Calculations on PaHo2Cs2S6 [C2/m, No. 12] with r2SCAN+rVV10 shifted to the HSE06 gap yield a n_∞ of 2.10, a clamped-ion dielectric permittivity ε(∞) of 4.41, a n(589 nm) of 2.34, a long-wavelength Δn of 0.140, an optical anisotropy Δn (589 nm) of 0.386 and a direct-transition absorption onset at α = 1 × 10⁴ cm⁻¹ of 1.98 eV.
Calculations on InAg2KCl6 [R3, No. 146] with r2SCAN+rVV10 shifted to the HSE06 gap yield a n_∞ of 1.83, a clamped-ion dielectric permittivity ε(∞) of 3.33, a n(589 nm) of 1.86, a long-wavelength Δn of 0.004, an optical anisotropy Δn (589 nm) of 0.004 and a ν_d of 29.
With r2SCAN+rVV10 shifted to the HSE06 gap, we obtain for Ta3I7 [Cmce, No. 64] a n_∞ of 2.84, a clamped-ion dielectric permittivity ε(∞) of 8.05, a n(589 nm) of 2.02, a long-wavelength Δn of 0.130, an optical anisotropy Δn (589 nm) of 1.965 and a direct-transition absorption onset at α = 1 × 10⁴ cm⁻¹ of 1.33 eV.
With r2SCAN+rVV10 shifted to the HSE06 gap, we obtain for (C4H6O2N2)(C2H2O4)·2H2O [P-1, No. 2] a n_∞ of 1.59, a clamped-ion dielectric permittivity ε(∞) of 2.52, a n(589 nm) of 1.60, a long-wavelength Δn of 0.301, an optical anisotropy Δn (589 nm) of 0.318 and a ν_d of 51.
With r2SCAN+rVV10 shifted to the HSE06 gap, we obtain for Rb2CoPt2Se4 [C2/m] a n_∞ of 2.61, a clamped-ion dielectric permittivity ε(∞) of 6.83, a n(589 nm) of 3.06, a long-wavelength Δn of 0.164, an optical anisotropy Δn (589 nm) of 0.542 and a direct-transition absorption onset at α = 1 × 10⁴ cm⁻¹ of 1.89 eV.
Calculations on NaBiMnCl6 [P-31c] with r2SCAN+U+rVV10 shifted to the HSE06 gap yield a n_∞ of 1.90, a clamped-ion dielectric permittivity ε(∞) of 3.62, a n(589 nm) of 1.96, a long-wavelength Δn of 0.057, an optical anisotropy Δn (589 nm) of 0.064 and a ν_d of 24.
Calculations on C19H24N4O2 [P1, No. 1] with r2SCAN+rVV10 shifted to the HSE06 gap yield a n_∞ of 1.71, a clamped-ion dielectric permittivity ε(∞) of 2.91, a n(589 nm) of 1.74, a long-wavelength Δn of 0.225, an optical anisotropy Δn (589 nm) of 0.249 and a ν_d of 31.
Calculations on NaLi2SbBr6 [R3] with r2SCAN shifted to the HSE06 gap + spin-orbit coupling yield a n_∞ of 2.09, a clamped-ion dielectric permittivity ε(∞) of 4.35, a n(589 nm) of 2.21, a long-wavelength Δn of 0.029, an optical anisotropy Δn (589 nm) of 0.037 and a ν_d of 11.